GFN1-xTB (tight binding) run on InN (F-43m), (110) plane strained biaxially by -3% finished: lowest ω_opt(Γ) (< 0 if imaginary) = 434.4 1/cm
DFT (PBEsol) run on BaNiAs2 (Cmcm) finished: B_0 = 78 GPa